| crystal | system | method | remark | result |
|---|---|---|---|---|
| α-cristobalite SiO2(101) surface with 4.9 single silanol groups/nm² | reaction In-O-H* + SiCl4 → In-O-SiCl3* + HCl (next cycle's ligand exchange; following O-H* + InMe3 → O-InMe2* + CH4 and then O-InMe2* + H2O → O-InMe(OH)* + CH4 and then O-InMe(OH)* + H2O → O-In(OH)2* + CH4; the grafted In is bonded to one O and one OH of the surface), 1.63 nm² cell | HSE06-D3(BJ)//r2SCAN+rVV10 | r2SCAN+rVV10 missed its lab check on barriers; a lower path may exist; other bonds change too; the starting surface has a lower form | activation energy barrier relative to an intermediate state 1.22 eV; saddle-point energy relative to the reactant asymptote -0.15 eV; Eb,rev from an intermediate state 1.32 eV |
| (110) surface of germanium with every outermost atom terminated by a single hydrogen atom | etch step (*Ge)(*GeH)2Ge(OCH3) + H2O(g) → (*Ge)(*GeH)Ge(OCH3)(OH) + *GeH2 (H2O breaking the Ge-Ge chain bond), 1.36 nm² cell | r2SCAN+rVV10 | this method missed its lab check on barriers | activation energy from the adsorbed state 2.03 eV; saddle-point energy relative to the separated-reactant asymptote 1.74 eV; reverse barrier 0.84 eV; overall reaction barrier, taken as the greatest climb from any state to one after it 2.03 eV |
| Si(100)-(2×1), with one H on each dimer atom | reaction Si-H* + AlMe3 → Si-Me* + AlHMe2 (ligand's swap with surface hydrogen), 1.18 nm² cell | r2SCAN+rVV10 | not checked against measurements | activation energy from the adsorbed state 0.91 eV; saddle-point energy relative to the reactant asymptote 0.41 eV; backward activation energy from the adsorbed product complex 0.90 eV; overall barrier height including desorption, max(Ej − Ei) over all states i and later states j 0.91 eV |